Calculated properties

* As2 Pd8 Sn1 [P-1]: hybrid DFT (HSE06) D(E) averaged from about 0.4 eV below to about 0.4 eV above E_F 0.286 states/eV per atom
* Al1 Ga2 In2 N5(100) surface [C2], 3.7 Å film: DFT (r2SCAN) average nearest-neighbor distance 1.876 Å, vertical distance between the film's topmost and bottommost nuclei 3.235 Å, smallest interatomic separation 1.676 Å
* Ba1 Ge2 Ni1 [R-3m]: r2SCAN+rVV10 V/N 21.7 Å³ per atom
* BaRh2Zn [R-3m], (11-20) surface, 4.4 Å film: DFT (r2SCAN) (remark: doubtful) work function 3.70 eV